Computed values

S on O's site in HfZrO4 (P21) (an ordered alloy, on the 2a site with 2 Zr + 1 Hf + 1 O neighbours at a mean 2.21 Å) was studied in HSE06, where its nearest-neighbor S-Zr distance (charge state -1) equals 2.35 Å, its off-center displacement of S (charge state -1) equals 0.41 Å, its nearest-neighbor S-Zr distance (charge state -2) equals 2.38 Å and its off-center displacement of S (charge state -2) equals 0.32 Å.
S on O's site in ZrO2 (Pca21) (on the 4a site with 3 Zr + 1 O neighbours at a mean 2.23 Å) was studied in DD-RSH-CAM (remark: this charge state isn't settled), where its nearest-neighbor S-Zr distance (charge state -1) equals 2.40 Å, its off-center displacement of S (charge state -1) equals 0.41 Å, its nearest-neighbor S-Zr distance (charge state -2) equals 2.41 Å, its off-center displacement of S (charge state -2) equals 0.39 Å, its nearest-neighbor S-Zr distance (charge state -4) equals 2.42 Å and its off-center displacement of S (charge state -4) equals 0.24 Å.